Computed values

| Compound | Space group | Case | Theory | Remark | Result |
|---|---|---|---|---|---|
| isolated system of one neutral vanadium atom and one neutral strontium atom | - | lowest electronic state found, spin-unrestricted | scalar-relativistic CCSD(T) | unlike r2SCAN's | net unpaired electron count at an internuclear distance of 1.4 Å 1; net unpaired electron count at an internuclear distance of 1.5 Å 1 |
| adsorbate-free Si(100) with p(2×2) dimer buckling | - | SiCl4 adsorbed, 1.18 nm² cell | transition-state theory on rev-vdW-DF2//r2SCAN+rVV10 | this method missed its lab check on desorption | Arrhenius activation energy for molecular desorption (250 °C) 0.31 eV; base-10 logarithm of the rate constant for desorption of the intact molecule in s⁻¹ at 150 °C 11.8; base-10 logarithm of the rate constant for desorption of the intact molecule in s⁻¹ at 250 °C 12.6; base-10 logarithm of the rate constant for desorption of the intact molecule in s⁻¹ at 350 °C 13.0 |
| electron-induced fragmentation of a free Ta(SH) molecule into a singly charged tantalum cation, neutral SH and 2 outgoing electrons | - | - | B2GP-PLYP-D3(BJ)//ωB97X-D3(BJ) | not checked against measurements; a ground state's spin is unsure; spin-contaminated; an atom's spin-orbit lowering may be too small | thermochemical threshold E_th(0 K) 10.89 eV |
| bare Mo(110) versus amorphous SiO2 with 4.1 OH per nm² | - | initial uptake of bis(cyclopentadienyl)dihydridomolybdenum after the inhibitor (dimethylamino)trimethylsilane (100 Pa; a full layer wherever it stays), precursor at 10 Pa | transition-state theory on rev-vdW-DF2//r2SCAN+rVV10 (no better than guessing on published processes) | this method missed its lab check on sticking probabilities; first steps on ideal surfaces, not a film's selectivity; one patch of a glass that a learned potential made; the slab has a lower form; this approach missed its lab check on selectivity; uptake on Mo(110) is rough; uptake on SiO2 is rough | log10 of the ratio of the uptake rate on Mo(110) to that on SiO₂ at 150 °C 33.7; log10 of the ratio of the uptake rate on Mo(110) to that on SiO₂ at 250 °C 27.2 |
| reaction COH* → OH* + C* on Mo/Si-terminated tetragonal MoSi2(110) | - | - | rev-vdW-DF2 | - | C-O bond length in the transition state (breaking bond) 1.97 angstrom; TS imaginary mode frequency with a frozen slab (absolute value) 366 cm⁻¹; Q_ads^TS (Bader, net) -2.17 e; ZPVE correction to the forward barrier height -0.06 eV |
| hydrogen-terminated 4H-SiC(000-1) surface | - | neutral Ge atom on Si's site, 0.98 nm² cell | r2SCAN+rVV10 | charges from the smooth valence density | Bader charge of the Ge atom (in the second atomic layer) 1.51 e; Bader charge of the Ge atom (in the fourth atomic layer) 1.52 e; Bader charge of the Ge atom (in the sixth atomic layer) 1.49 e |
| CH₃C(CH₂)CH₂/Mo₃Si(110) (Si-terminated) | - | - | r2SCAN+rVV10//rev-vdW-DF2 | the same calculation in rev-vdW-DF2 missed its lab check | energy of formation from CH₄(g) and H₂(g) 3.16 eV |
| gaseous SrH⁻ | - | anion of: strontium monohydride | ωB97M-V//ωB97X-D3(BJ) | - | spin multiplicity of the ground state 1 |
| amorphous In-Zn oxide (In:Zn = 1:3) | - | O atom (bonded to 1 In and 3 Zn; 2.51 Å from the defect) at an O vacancy holding two H (charge 0; as two H on metals; the missing O was bonded to 3 In and 1 Zn; nearest metals In at 2.1 Å, Zn at 2.1 Å, In at 2.2 Å, In at 2.6 Å and Zn at 2.9 Å) | r²SCAN | such values missed their lab check; a learned potential made the glass | ¹⁷O quadrupolar coupling constant C_Q 3.91 MHz; EFG tensor asymmetry 0.17 |
| α-cristobalite SiO2(101) with 4.9 NH2 per nm² | - | band of the scissor of NH2 bonded to Si (one mode per cell) at the reacting site after the step N-H* + Hf(NEtMe)4 → N-Hf(NEtMe)3* + HNEtMe, 1.6 nm² cell | GGA-PBEsol | not checked against measurements; one of several forms of this termination; the product may have lower forms; rough, from few k-points | I_IR per cell (in-plane, x + y) 68 km/mol |
| vacuum-separated ZrO₂ (100) slab containing 6 cation planes and constructed from the non-centrosymmetric orthorhombic structure (space group Pca2_1) | - | polar axis c, bare | r2SCAN+rVV10 | not checked against measurements | surface energy (mean of both faces) 1.8 J m-2; energy difference E − E_m (m: bulk monoclinic P21/c phase) 507.6 meV per cation; polymorph energy of the bulk from which the slab was cut, measured from the monoclinic (P21/c) bulk 34.8 meV per cation; absolute electrostatic potential energy difference between the vacuum regions on either side of the slab 0.00 eV |
| O-precovered Ru(0001) (0.25 ML, hcp sites, 2×2) | - | C atom (bonded to 3 H and N; C-N 1.40 Å; one of 3 alike) of intact adsorbed Al(NMe2)3, coverage 0.99 per nm² | r2SCAN ΔSCF on r2SCAN+rVV10 geometries | not checked against measurements | core-level C 1s binding-energy shift (relative to C bonded to 3 H and N in gaseous Al(NMe2)3, after adding the adsorbate-free surface's work function) -0.83 eV; initial-state part of the C 1s shift (relative to C bonded to 3 H and N in gaseous Al(NMe2)3, after adding the adsorbate-free surface's work function) 1.93 eV; final-state (screening) part of the C 1s shift (relative to C bonded to 3 H and N in gaseous Al(NMe2)3, after adding the adsorbate-free surface's work function) -2.76 eV |
| 4H-CSi | - | Ni-for-Si substitution, 4H polytype, charge 0, spin 1, on the hexagonal site of Si, about Cs symmetry, nucleus: C with 3 Si at 1.86 Å and 1 Ni at 1.95 Å, 1.95 Å from the atom with the most spin | PBEsol on HSE06 geometries | - | isotropic ¹³C hyperfine coupling constant 19.8 MHz; ¹³C anisotropic hyperfine parameter b (A∥ = a + 2b) 10.2 MHz; integrated spin magnetization in the atom's Voronoi volume 0.240 electrons |
| ordered Hf₀.₅Zr₀.₅O₂ | Pc | W-for-Hf substitution, an ordered alloy, in its lowest form at each charge | r²SCAN | the supercell may bias an open shell's anisotropy; not checked against measurements | P_min (q = 0), lowest principal value of the elastic dipole tensor P_ij (P > 0 for expansion) -3.9 eV; second-largest principal component of the elastic dipole tensor for charge state 0 (positive if the defect expands the lattice) -2.8 eV; largest principal value of the elastic dipole tensor in charge state 0 (positive for lattice expansion) -2.5 eV |
| periclase (MgO) | - | B-for-Mg substitution, in its lowest form at each charge | HSE | not checked against measurements | lowest of the three principal elastic dipole components, charge +1, Fermi level pinned to the VBM (positive = lattice dilation) 1.5 eV; intermediate principal component of the defect elastic dipole in charge state +1, Fermi energy at the valence-band maximum, positive for a defect that expands the host 1.5 eV; maximum principal elastic dipole, charge +1, E_F − E_VBM = 0 (positive for expansion) 7.8 eV |
| ethylene glycol adsorbed on hydroxylated α-Al2O3(0001), with 15.3 bridging OH per nm² | - | coverage 0.73 per nm², intact | r2SCAN+rVV10 | - | surface preparation energy (distortion to the adsorption geometry) 0.16 eV; adsorbate distortion energy 0.18 eV; adsorbate-surface interaction energy relative to the deformed fragments -1.37 eV; nonlocal dispersion contribution to the adsorption energy -0.26 eV |